| Crystal | Space group | Case | Method | Computed band gap [eV] | experiment |
|---|---|---|---|---|---|
| Y2O3 | C2/m, monoclinic | - | HSE06 | 5.80 | Y2O3 (Ia-3): band gap 5.6 eV (approximate value) |
| WPtCu | P4/nmm, tetragonal | ε_biax = +1% in the (110) plane | HSE06 | 0.00 | - |
| Pb2ZnO2I2 | C2/m, monoclinic | - | r2SCAN+rVV10 | 2.58 | - |
| MgCaS2 | R-3m, rhombohedral | - | SOGGA11-X | 5.72 | - |
| Li2SrCaBi2 | P-3m1, trigonal | - | TASK | 1.52 | - |
| MgAgAlTe3 | Cm | - | SCAN | 1.07 | - |
| In4AlSb2P3 | Cm, monoclinic | - | HSE06 | 0.84 | - |
| Ti2AlC | R-3m | - | HISS | 0.00 | Ti2AlC (MAX phase, P63/mmc): band gap 0 eV (a metal, no gap) |
| SrMg2AsP | P3m1, trigonal | m/n superlattice, m = 3, n = 3 | PBEsol | 1.18 | - |
| TiO2 | P3221, trigonal | - | HSE06 | 5.06 | TiO2 (anatase, I41/amd): band gap 3.2 eV |
| LuZrGe | P4/nmm, tetragonal | at the lattice parameters of ScZrGe | HSE06 | 0.00 | - |
| Be2CdZn3Te6 | P3m1, trigonal | - | HSE06 | 2.23 | - |
| NbV2Rh3 | P4/mmm, tetragonal | - | rVV10 | 0.00 | - |
| Hf2TiSiO8 | I-4m2, tetragonal | 6 GPa | PBEsol | 3.89 | - |
| Ga3Al5As8 | P3m1, trigonal | - | HSE06 | 1.71 | - |
| Mg4InGaNb2N8 | Pm | - | HSE06 | 3.98 | - |